DFT results

formula  symmetry  case  theory  remark  vacuum work function [eV]
CaLaZn  I4mm, tetragonal  (110) facet, t_film = 10.2 Å  HSE06 hybrid DFT  -  2.90
Ta5WRu4  P4/mmm, tetragonal  (110) facet, t_film = 9.0 Å  r2SCAN+D3(BJ)  -  4.65
Ge11C  C2, monoclinic  (100) facet, t_film = 8.1 Å  HSE06 hybrid DFT  doubtful  4.52
L12 Mn3Sb  -  (111) facet, t_film = 4.3 Å  rev-vdW-DF2  -  4.42
SrAu2Zn2  P4/nmm, tetragonal  (100) facet, t_film = 9.0 Å  GAM  -  3.44
Mg4IrPtSi2  P-6m2, hexagonal  (11-20) facet, t_film = 10.5 Å  HSE06 hybrid DFT  -  4.32
CoPtF6  R-3, rhombohedral  (10-10) facet, t_film = 4.3 Å  HSE06 hybrid DFT  doubtful  8.05
CoPdSi  P4/nmm, tetragonal  (100) facet, t_film = 3.5 Å  r2SCAN meta-GGA  -  4.64
ScPdAu4  C2/m, monoclinic  (010) facet, t_film = 17.3 Å  v2-sregTM  -  4.82
CaRhBi2  P4/nmm, tetragonal  (100) facet, t_film = 9.0 Å  HSE06 hybrid DFT  -  3.79
V2Al3  -  (100)-oriented film, around 9 Å thick, {310} surface in the parent cubic setting  MS0  -  3.89
BaPd2SnSb  P4/nmm, tetragonal  (100) facet, t_film = 7.0 Å  HISS  -  3.61
Mo4Rh5Zn  P4/mmm, tetragonal  (101) facet, t_film = 5.4 Å  r2SCAN meta-GGA  -  4.20
Ag4Al3  I4/mmm, tetragonal  (001) facet, t_film = 13.9 Å  DFT (PBEsol)  -  4.67
Au2Cu3  R-3m  (0001) surface, 14.3 Å film  HSE12  -  4.39
BaPtIn3  P4/nmm, tetragonal  (100) facet, t_film = 7.2 Å  DFT (PBEsol)  -  3.73
CaCoSi  P4/nmm, tetragonal  (100) facet, t_film = 17.4 Å  HSE06 hybrid DFT  -  3.46
Ag3ZnIn3  P63/mmc  (0001) surface, 6.7 Å film  r2SCAN+D3(BJ)-ATM  -  4.21
Sr6Pt2Au  P-31m, trigonal  (11-20) facet, t_film = 7.4 Å  DFT (PBEsol)  -  2.58
Mg8Ag6Sn  R-3, rhombohedral  (0001) facet, t_film = 11.2 Å  HSE06 hybrid DFT  -  3.36
MgHfNi2Bi2  I-42d, tetragonal  (110) facet, t_film = 8.7 Å  DFT (PBEsol)  -  4.00
Ti6RuFe  I4/mmm, tetragonal  (100) facet, t_film = 4.2 Å  HSE06 hybrid DFT  -  4.07
Ca2PtAu  Amm2, orthorhombic  (010) facet, t_film = 7.8 Å  DFT-LDA  -  3.25
D019 WIr3  P6_3/mmc, hexagonal  (10-11) facet, t_film = 6.4 Å  DFT (PBEsol)  -  5.05
Pt2Pd  I4/mmm, tetragonal  (110) facet, t_film = 7.8 Å  MS-B86bl  -  5.32
Sc2NiAl4Si2  I4/mmm, tetragonal  (001) facet, t_film = 9.3 Å  DFT (PBEsol)  -  3.32
TiMn2O6  P-31m, trigonal  (10-10) facet, t_film = 4.1 Å  r2SCAN meta-GGA  not the ground state  5.91
RuNi2Cu  P-6m2  (11-20) surface, 5.1 Å film  DFT (PBEsol)  -  4.62
Y2Au2Bi  P4/mbm, tetragonal  (100) facet, t_film = 11.8 Å  optB88-vdW  -  3.95
Zr2VS4Te2  Cm, monoclinic  nanosheet, 2 monolayers  GAM  -  5.32
RhPt5Pd4  P4/mmm  (110) surface, 3.9 Å film  DFT (PBEsol)  -  5.57
RhPd  P-3m1, trigonal  (10-10) facet, t_film = 9.4 Å  TM  -  5.12